According to PET-OMAD-S+D3(BJ) (machine-learned potential), Li2HgBr4 (I-42m, tetragonal) has a volume of 26.0 Å³/atom. At the PET-OMat-S (machine-learned potential) level, ScAlGe (I4/mmm, tetragonal) shows a lowest optical phonon at the zone centre (negative if imaginary) of 103.3 cm⁻¹. At the r²SCAN level, Mg2AgGaSe4 (I-42m, tetragonal) (+3.38% shear strain between [100] and [001]) (remark: without LO-TO splitting) shows a highest zone-center phonon of 282 cm-1. According to MS1, MgLaYAl (F-43m) has a density of states within about 0.2 eV of the Fermi level of 0.580 states/eV per atom and a mean Fermi velocity of 3.214 10⁵ m/s.